Calculated properties

formula; symmetry; system; method; result
Ca3Cu4Ga4; I-42m; In substituting for Ga, 1 in 12; DFT-PBEsol; DOS near E_F (about ±0.4 eV) 0.464 states/eV per atom
Zn4Cu3Pt; #51; neutral zinc vacancy defect (v_Zn) (site 1 of 2), 32-atom cell; r2SCAN+SOC; DOS near E_F (about ±0.4 eV) 0.291 states/eV per atom
Ta4GeS7; #160; middle pair; r2SCAN+rVV10; "DOS near E_F (about ±0.4 eV) 0.527 states/eV per atom; pair interaction energy (negative = attractive) -0.006 eV"
Co2Pd; P-62m; neutral Co vacancy (next to 6 Co and 6 Pd), 36-atom cell; optPBE-vdW; "DOS near E_F (about ±0.4 eV) 1.060 states/eV per atom; spin polarization near the Fermi level -72.22 %; M_tot per cell 44.99 μB; largest on-site spin moment 1.857 μB"